Simulation summary

Crystal	Case	Theory	Remark	Result
clean wz-ZnO(10-10) surface	surface Zn atom (bonded to 2 O, and to 2 Cl of the adsorbate; 1.4 Å above the adsorbate-free surface's top heavy atom) beside the adsorbed product of the step HfCl3* → HfCl2* + Cl* (earlier: HfCl4 dissociates at its bond to Cl), adsorbate coverage of 0.75 per nm²	HSE06 ΔSCF on r2SCAN+rVV10 geometries	its lab check passed, but had no case like this; the product may have lower forms	Zn 2p3/2 core-level shift with respect to the substrate line 1.44 eV
bare a-InGaZnO4	surface Zn atom (bonded to H and 3 O; 1.4 Å below the adsorbate-free surface's top heavy atom) beside reacted SiH3(NiPr2) (split into C6H16NSi (on Ga and O) and H (on Zn)), adsorbate coverage of 0.86 per nm²	HSE06 ΔSCF on r2SCAN+rVV10 geometries	its lab check passed, but had no case like this; one small patch, and a learned potential made the glass; other products may be lower	Zn 2p3/2 core-level shift with respect to the substrate line -0.32 eV
bare α-Al2O3 (0001) substrate	Zn atom (in CH3Zn; bonded to C, and to 2 O of the surface) of reacted ZnMe2 (split into CH3Zn (on O) and CH3 (on Al)), adsorbate coverage of 0.73 per nm²	PBEsol ΔSCF on r2SCAN+rVV10 geometries	not checked against measurements; other products may be lower	core-level Zn 2p3/2 binding-energy shift (relative to Zn bonded to 2 C in gaseous ZnMe2) -2.25 eV